{"compound": "the reaction cyclo[C(CH2O)CHCHCHCH]* + O* → cyclo[C(CHO)CHCHCHCH]* + OH* on Pt(111)", "method": "r2SCAN+rVV10//rev-vdW-DF2", "remark": "not checked against measurements", "ΔE_r (each adsorbed species calculated separately) [eV]": -0.45}
{"compound": "clean (10-10) facet of GaN", "system": "ordered monolayer of the thiol C11H24OS (R-SH → RS* + H*, R = 11-hydroxyundecyl, H* on a surface anion), packing density 3.04 molecules/nm², 1 per supercell", "method": "rev-vdW-DF2", "remark": "this kind of calculation missed its lab check", "d_SAM (top uncoated-surface atom to top adsorbate atom, excl. H) [angstrom]": 9.7}
{"compound": "low-density a-InGaZnO4 (ρ = 5.24 g/cm³)", "system": "O atom (bonded to 1 In and 2 Ga; 2.55 Å from the defect) at an O vacancy with one H 2.1 Å away (charge -1; as H on metal; the missing O was bonded to 2 Ga and 1 Zn; the metals nearest to the vacant site are Ga at 1.4 Å, Ga at 1.4 Å, Zn at 1.9 Å, Ga at 3.8 Å and In at 3.8 Å)", "method": "HSE06 on r2SCAN geometries", "remark": "such values missed their lab check; a learned potential made the glass; metals trap two of the electrons, and in HSE06 such forms are almost never as stable as charge +1", "¹⁷O quadrupole coupling constant (C_Q) [MHz]": 5.33}
{"compound": "amorphous gallium-zinc oxide (5:1 Ga:Zn)", "system": "O atom (bonded to 3 Ga; 3.45 Å from the defect) at an O vacancy (charge +2; the missing O was bonded to 4 Ga; nearest metals Ga at 2.0 Å, Ga at 2.1 Å, Ga at 2.3 Å, Ga at 2.4 Å and Ga at 3.6 Å)", "method": "HSE06 on r2SCAN geometries", "remark": "such values missed their lab check; a learned potential made the glass", "¹⁷O quadrupole coupling constant (C_Q) [MHz]": 5.60}
{"compound": "ZrO2:Sr (Pca2₁, 6.25% cation-site substitution, 3.12% of O sites vacant for charge balance)", "system": "(111) thin film, in-plane biaxial strain 0%, one Zr30Sr2O62 quasirandom supercell, homogeneous ferroelectric switching along the Pbcm path in which O²⁻ penetrates the cation planes", "method": "r2SCAN+rVV10", "remark": "not checked against measurements", "ferroelectric switching barrier [meV per formula unit]": 120.0, "energy of the switched state relative to the initial state, with the dopant sites unchanged [meV per formula unit]": 0.0, "half the switched polarization along c [μC cm⁻²]": 62.3, "projection of the spontaneous electric polarisation onto the film normal [μC cm⁻²]": 36.1}
{"compound": "amorphous indium-gallium oxide (3:1 In:Ga)", "system": "O atom (bonded to 2 In and 2 Ga; to 1 In and 2 Ga without the defect; 3.97 Å from the defect) at an O vacancy with one H 3.7 Å away (charge -1; as H on metal; the missing O was bonded to 2 In and 1 Ga; the metals nearest to the vacant site are In at 2.0 Å, In at 2.0 Å, In at 3.4 Å, In at 3.4 Å and In at 3.5 Å)", "method": "r2SCAN", "remark": "such values missed their lab check; a learned potential made the glass; metals trap two of the electrons, and in HSE06 such forms are almost never as stable as charge +1", "¹⁷O quadrupole coupling constant (C_Q) [MHz]": 2.29, "quadrupolar asymmetry parameter η_Q": 0.84}
{"compound": "Ru(0001)-(2×2) with 0.25 ML of O in hcp sites", "system": "surface Ru atom (bonded to 9 Ru, and to Cl of the adsorbate; 1.2 Å below the adsorbate-free surface's top heavy atom; one of 3 alike) beside the adsorbed product of the step Si2Cl6 → SiCl3* + SiCl3* (SiCl3 = trichlorosilyl), surface coverage 0.99 nm⁻²", "method": "r2SCAN ΔSCF on r2SCAN+rVV10 geometries", "remark": "its lab check passed, but had no case like this; the product may have lower forms", "Ru 3d5/2 binding energy (referenced to the Fermi level, calibrated to one measured line) [eV]": 279.64, "ΔBE(Ru 3d5/2) vs. the substrate peak [eV]": -0.35, "Ru 3d5/2 XPS shift due to initial-state effects, measured from the substrate's own peak [eV]": -0.30, "final-state term of ΔE_B(Ru 3d5/2) relative to the substrate peak [eV]": -0.05}
{"compound": "magnesia", "system": "(Li_Mg–Na_Mg) defect complex, charge -1, spin 1/2, about Cs symmetry, nucleus: Mg with 6 O at 2.03 to 2.12 Å, 2.11 Å from the atom with the most spin", "method": "HSE06", "remark": "HSE06, which gave the structure, may spread the hole too far", "C_Q(²⁵Mg) [MHz]": -2.81, "electric field gradient asymmetry parameter": 0.73, "N↑ − N↓ in the atom's Voronoi cell [electrons]": 0.000, "l = 0 projected spin population in the atom's PAW sphere [electrons]": -0.002, "d-projected spin magnetization within the atom's PAW sphere [electrons]": 0.001}
{"compound": "gaseous GeFBr", "system": "name: bromofluorogermylene", "method": "binary-encounter-Bethe (BEB) theory on G0W0 levels//ωB97X-D3(BJ)", "remark": "not checked against measurements", "total electron-impact ionization cross section Q_ion(100 eV) [Å²]": 8.23, "total electron-impact ionization cross section Q_ion(200 eV) [Å²]": 6.43, "total electron-impact ionization cross section Q_ion(500 eV) [Å²]": 3.75, "total electron-impact ionization cross section Q_ion(1000 eV) [Å²]": 2.27}
{"compound": "otherwise clean InAs(001)-β2(2×4)", "system": "reaction Cl* + H* → HCl(g) (recombinative desorption) at a threefold atom at the trench's edge and the dimer atom that it bears (In-Cl and As-H), 2.96 nm² cell", "method": "rev-vdW-DF2//r2SCAN+rVV10", "remark": "not checked against measurements", "ΔE_rxn (separated products) [eV]": 1.05, "reaction energy to the adsorbed products, before desorption [eV]": 0.80, "product desorption energy [eV]": 0.25}
{"compound": "silicon", "system": "(Au_Si–S_Si) defect complex, spin magnetic moments of 1 and 0 μB in charge states 0 and -1, respectively", "method": "HISS", "remark": "such barriers missed their lab check, and real ones can be far lower", "electron capture barrier E_b (classical, CCD, initial charge state q = 0) [eV]": 0.02, "electron capture barrier from Marcus theory (initial charge state 0) [eV]": 0.01, "activation barrier for capture of a hole at charge -1, Marcus model [eV]": 1.78}
{"compound": "a-As2Se3", "system": "reaction As-Se + HF → As-F + H-Se of one molecule with one As-Se bond, site selected as typical, As–Se distance 2.4 Å, first shell of 3 Se for the attacked As and 2 As for the leaving Se, As–Se–As = 106°", "method": "r2SCAN+rVV10", "remark": "this method missed its lab check on reaction energies; a learned potential made the glass", "reaction energy relative to the gas-phase molecule and the pristine glass (negative = exothermic) [eV]": 0.38}
{"compound": "water-induced Zr–N bond breaking at an oxidized zirconium nitride surface under aqueous conditions (cluster model: ZrF3-NH2)", "system": "neat H₂O, hydrolytic route, 3 added explicit H₂O", "method": "ωB97M-V/C-PCM//B3LYP-D4", "remark": "this method missed its lab check; the metal has fewer neighbors than in many solids, so may react far more easily than its film; the metal may hold too few waters; ωB97M-V's barriers on metals are below measured ones", "effective activation Gibbs energy at 25 °C (maximum rise above the lowest preceding minimum, reactants included) [kJ/mol]": 49.4, "log10 of the Eyring rate constant per bond (s⁻¹) in pure water at 25 °C": 4.1}
{"compound": "tungsten mononitride", "space_group": "Pm-3m", "system": "one He atom captured by the W monovacancy, He adjacent to 4 N", "method": "PBEsol on rescaled r2SCAN geometries", "remark": "not checked against measurements", "ZPE-uncorrected E_bind(He_i–vacancy) with attraction taken as positive [eV]": 0.18, "E_b(He–vacancy) for interstitial He (positive = bound, incl. r²SCAN ZPE) [eV]": 0.20}
{"compound": "gaseous GaH(OH)2", "system": "name: hydridodihydroxogallium", "method": "binary-encounter-Bethe (BEB) theory on G0W0 levels//ωB97X-D3(BJ)", "remark": "not checked against measurements", "total electron-impact ionization cross section Q_ion(12 eV) [Å²]": 0.0276, "total electron-impact ionization cross section Q_ion(15 eV) [Å²]": 0.729, "total electron-impact ionization cross section Q_ion(20 eV) [Å²]": 2.18, "total electron-impact ionization cross section Q_ion(30 eV) [Å²]": 4.34, "total electron-impact ionization cross section Q_ion(50 eV) [Å²]": 6.51, "total electron-impact ionization cross section Q_ion(70 eV) [Å²]": 7.23}
{"compound": "an O vacancy near the interface of amorphous SiO2 on β-Ga2O3(-201)", "system": "0.4 Å into the amorphous SiO2 from interface 1, total charge +1, reaction: H in the O vacancy → the vacancy + H on a nearby anion", "method": "HSE06", "remark": "one path at one site in one model; an end point may not be fully relaxed; more than one step, with one saddle converged; the path dips below its start; not checked against measurements", "activation barrier in the forward direction [eV]": 2.72}
{"compound": "4H-silicon carbide", "space_group": "P6_3mc", "system": "Na_C, 4H polytype, off-site Na_C(h) resembling Na_i next to V_C, charge state +2, 1 unpaired electron", "method": "PBEsol", "remark": "from a small supercell, whose images affect the defect strongly; rough, as a distortion around the defect is nearly unstable; sensitive to a small gap between the defect's levels", "Na–Si bond-stretching force constant (closest Si atom among the neighbours of Na and of its original site) [eV/Å²]": 8.4, "Na–Si bond-stretching force constant k (2nd–3rd closest Si among the neighbours of Na and of its original site) [eV/Å²]": 6.7, "k_stretch(Na–C) for the 2 nearest C neighbouring Na or its starting site [eV/Å²]": 1.7, "longitudinal spring constant between sodium and its 3rd through 4th nearest carbon atoms among the neighbors of its relaxed and initial positions [eV/Å²]": 1.3, "Na–Si stretching force constant for the 4th nearest Si among the neighbors of Na and of its initial site [eV/Å²]": 1.3}
{"compound": "rutile stannic oxide", "space_group": "P4_2/mnm", "system": "Bi_Sn, spin magnetic moments of 1 and 0 μB in charge states 0 and -1, respectively", "method": "r2SCAN + one-dimensional multiphonon theory with HSE06 coupling", "remark": "such values missed their lab check badly, and real capture can be far faster", "direct non-radiative multiphonon capture cross-section for electrons at 300 K, defect initially in charge state 0 [cm²]": 1.3e-15}
{"compound": "La atom dissolved interstitially in amorphous Y2O3", "system": "q = +3 e, Fermi level in mid-gap, arithmetic mean over the global-minimum sites of the cells", "method": "DD-PBE0 on r2SCAN geometries", "remark": "not checked against measurements; a learned potential made the glass; the glass settled further in some cells; this method may prefer other sites", "E_sol (ref. free La atom) [eV]": -9.94}
{"compound": "surface reaction Ni(CO)2_ads → Ni(CO)_ads + CO_ads on Ni2Al3(10-11), Al termination", "method": "harmonic transition-state theory on RPBE//rev-vdW-DF2", "log10 of the rate constant of the forward reaction in s⁻¹ at 200 °C": 4.2, "log10 of the rate constant of the forward reaction in s⁻¹ at 300 °C": 5.7, "log10 of the rate constant of the forward reaction in s⁻¹ at 400 °C": 6.8, "log10(k_rev/s⁻¹) at 300 °C, per site at unit coverages": 11.7}
{"compound": "the reaction CH2CCH* → CHCCH* + H* on Hf/N-terminated HfN(100)", "method": "rev-vdW-DF2", "remark": "this method missed its lab check", "activation energy (E_a) relative to the adsorbed reactant state [eV]": 1.25}
{"compound": "In-Ga-Zn oxide (amorphous, 1:1:4 metal atomic ratio)", "system": "O atom (bonded to 2 Ga and 2 Zn at 1.84 to 2.25 Å), undefected host, quenched structure no. 6", "method": "r2SCAN", "remark": "such values missed their lab check; a learned potential made the glass", "¹⁷O quadrupole coupling constant (C_Q) [MHz]": -3.85, "quadrupolar asymmetry parameter η_Q": 0.67}
{"compound": "gas-phase ligand exchange between Si(CH3)3(N(CH3)2) and SiCl(CH3)3 to give SiCl(CH3)2(N(CH3)2) and Si(CH3)4", "method": "ωB97M-V//ωB97X-D3(BJ)", "remark": "not checked against measurements", "enthalpy of the singlet transition state for step 2 of 2 relative to the separated reactants at 298 K [kJ/mol]": 201.5}
{"compound": "borosilicate glass with 4 B per 15 Si and one extra Ni atom", "system": "q = +2 e, Fermi level in mid-gap, arithmetic mean over the global-minimum sites of the cells", "method": "HSE06 on r2SCAN geometries", "remark": "not checked against measurements; the glass is a bond-switching model", "E_sol (ref. free Ni atom) [eV]": -0.35}
{"compound": "amorphous In-Ga oxide (In:Ga = 2:1)", "system": "O atom (neighbours Ga at 1.84 Å (which has 4 O), In at 2.06 Å (5 O), In at 2.10 Å (6 O)), defect-free, quenched sample 8, rearranged to a lower form, 1 eV broadening, energy scale calibrated to ZnO's measured peak", "method": "r2SCAN with a full core hole", "remark": "not checked against measurements; a learned potential made the glass", "absolute height of the 1st of 3 peaks in the oxygen K-edge absorption spectrum [Mb]": 0.73, "O K-edge absorption cross section at the 2nd of 3 peaks [Mb]": 1.15, "absolute height of the 3rd of 3 oxygen K-edge absorption peaks [Mb]": 0.33}
{"compound": "Cl-substituted a-HfO2 that started with 6.7 OH per nm², with 1.7 Cl per nm² replacing OH", "system": "recoil ejection of HfCl from the surface, single trajectory, E_recoil = 13.71 eV, HfCl with its bridging ligands kicked collectively along the outward normal, 6 Hf–O + 1 Cl–Hf bonds to the surface, Hf depth 3.57 Å below the top atom, cell area 1.19 nm², 0 K, leaving fragment = kicked atoms + ligands still attached − any lost", "method": "r2SCAN molecular dynamics", "remark": "may be off, as the trajectory didn't conserve energy well; a learned potential made the glass", "inward force on the departing fragment at 14.8 fs [eV/Å]": 7.38, "inward force on the departing fragment at 32.8 fs [eV/Å]": 6.86, "inward force on the departing fragment at 53.8 fs [eV/Å]": 4.43, "inward force on the departing fragment at 80.8 fs [eV/Å]": 1.54, "inward force on the departing fragment at 112.3 fs [eV/Å]": 1.57, "inward force on the departing fragment at 148.3 fs [eV/Å]": 1.85}
{"compound": "elementary step cyclo[C(CH2CH3)(SiI2)CHCHCHCH]* → cyclo[C(CH2CH3)(SiI)CHCHCHCH]* + I* on the Co/Si-terminated CoSi2(110) surface", "method": "r2SCAN+rVV10//rev-vdW-DF2", "remark": "the same calculation in rev-vdW-DF2 missed its lab check", "activation energy (E_a) relative to the adsorbed reactant state [eV]": 0.15}
{"compound": "amorphous Ga2O3", "system": "O atom (bonded to 3 Ga; 3.22 Å from the defect) at an O vacancy (charge 0; the missing O was bonded to 4 Ga; nearest metals Ga at 1.2 Å, Ga at 1.7 Å, Ga at 2.2 Å, Ga at 2.5 Å and Ga at 3.5 Å)", "method": "HSE06 on r2SCAN geometries", "remark": "such values missed their lab check; a learned potential made the glass; the sign means little, as η is near 1", "¹⁷O quadrupole coupling constant (C_Q) [MHz]": 5.44}
{"compound": "gaseous Ti(CH2tBu)Cl3", "system": "name: trichloro(neopentyl)titanium", "method": "PBE0-D3(BJ)//ωB97X-D3(BJ)", "remark": "not checked against measurements", "vertical IP [eV]": 9.64, "VEA [eV]": 1.76, "adiabatic electron affinity [eV]": 2.26, "vertical detachment energy (VDE) of the anion [eV]": 2.66}
{"compound": "rhodium silicide", "space_group": "Pnma", "system": "Hf solute, Δμ_i ≤ 0 and vacancy E_f ≥ 0 as the only bounds on the rich limits, no limits from other compounds", "method": "RPBE on r2SCAN geometries", "remark": "the same calculation in r2SCAN missed its lab check; may not be converged with the cell's size; this route is in doubt", "activation energy for Rh-vacancy-mediated diffusion at equilibrium under Rh-rich conditions, referenced to the most stable site [eV]": 6.78, "activation energy for Rh-vacancy-mediated diffusion at equilibrium under Si-rich conditions, referenced to the most stable site [eV]": 3.39}
{"compound": "oxygen interstitial near the heterointerface of an amorphous Al2O3 film on amorphous SiO2", "system": "charge-dependent bonding (+1: 1 Al + 1 O, -2: 3 Al), 2.0 Å within a-Al2O3 from interface 1", "method": "HSE06", "remark": "one site in one model; the glass itself may hold the carrier; includes a wider rearrangement of the stack; not converged with the cell's size; this method missed its lab check", "E(+1/0) − E_V, with E_V of amorphous Al2O3 [eV]": 0.69, "thermodynamic transition level (+1/0), energy below the conduction band minimum of amorphous Al2O3 [eV]": 4.75, "E(+1/0) − E_V, with E_V of amorphous SiO2 [eV]": 1.21, "thermodynamic transition level (+1/0), energy below the conduction band minimum of amorphous SiO2 [eV]": 6.27}
{"compound": "amorphous gallium-zinc oxide (1:5 Ga:Zn)", "system": "O atom (bonded to 4 Zn; 3.24 Å from the defect) at an O vacancy (charge 0; the missing O was bonded to 4 Zn; nearest metals Zn at 1.6 Å, Zn at 1.7 Å, Zn at 1.7 Å, Zn at 2.0 Å and Zn at 3.1 Å)", "method": "HSE06 on r2SCAN geometries", "remark": "such values missed their lab check; a learned potential made the glass", "¹⁷O quadrupole coupling constant (C_Q) [MHz]": 2.27}